mercuric selenide in Pnma was studied in HSE06+D3(BJ), where its hole mass (harmonic mean over directions) equals 0.588 m_e. Measurements on HgSe (zinc blende, F-43m) find a hole mass of 0.78 m_e (single value).